Computed values

Calculations on CsBaHg4 [P6/mmm] with DFT-r2SCAN yield a N(EF) of 0.63 per eV per atom.
Calculations on Ba3Au3Sn [C2/m] with DFT-r2SCAN yield a N(EF) of 0.52 per eV per atom.
Calculations on Ba5InI4 [I4/m] with r²SCAN+rVV10 yield a N(EF) of 0.33 per eV per atom.
Calculations on Hf2TlC MAX phase with DFT-r2SCAN yield a N(EF) of 0.23 per eV per atom.
With DFT-r2SCAN, we obtain for La2ZnGa4Al3 [P-4m2] a N(EF) of 0.28 per eV per atom.
With DFT-r2SCAN, we obtain for ScZnAlGe2 [P3m1] a N(EF) of 0.17 per eV per atom.
With r²SCAN+rVV10, we obtain for InSn3Bi [Pnma] a N(EF) of 0.50 per eV per atom.
With DFT-r2SCAN, we obtain for MnPu2N2Te2 [C2/m] a N(EF) of 0.34 per eV per atom.
Calculations on In [R-3m] with DFT-r2SCAN yield a N(EF) of 0.39 per eV per atom.
With DFT-r2SCAN, we obtain for ScCoSi2 [Pnma] a N(EF) of 0.20 per eV per atom.
With DFT-r2SCAN, we obtain for Hf2ZrFe3 [P4/mmm] a N(EF) of 0.32 per eV per atom.
With DFT-r2SCAN, we obtain for Ca3Pd2Au4 [C2/m] a N(EF) of 0.39 per eV per atom.
Calculations on FePt6Cu5 [Immm] with DFT-r2SCAN yield a N(EF) of 0.44 per eV per atom.
With DFT-r2SCAN, we obtain for Mg3VIr4 [P4/mmm] a N(EF) of 0.27 per eV per atom.
Calculations on AgHf4N3 [R-3m] with DFT-r2SCAN yield a N(EF) of 0.21 per eV per atom.
Calculations on BaRh2Sb2 [P4/nmm] with DFT-r2SCAN yield a N(EF) of 0.66 per eV per atom.
Calculations on MnCoPt6 [P4/mmm] with DFT-r2SCAN yield a N(EF) of 0.85 per eV per atom.
With DFT-r2SCAN, we obtain for Sr3Rh2Zn2 [Pbcm] a N(EF) of 0.44 per eV per atom.
With DFT-r2SCAN, we obtain for Sr2CoGe2 [C2/m] a N(EF) of 0.31 per eV per atom.
Calculations on Ta4Mo3Cr [P4/mmm] with DFT-r2SCAN yield a N(EF) of 0.72 per eV per atom.
Calculations on Zr8Co2C [C2/m] with DFT-r2SCAN yield a N(EF) of 0.93 per eV per atom.
With r²SCAN+rVV10, we obtain for Tl3HgSe2 [C2/m] a N(EF) of 0.28 per eV per atom.
With r²SCAN+rVV10, we obtain for Y2As [Cmcm] a N(EF) of 0.64 per eV per atom.
Calculations on MgHf2Zn6 [P6/mmm] with DFT-r2SCAN yield a N(EF) of 0.34 per eV per atom.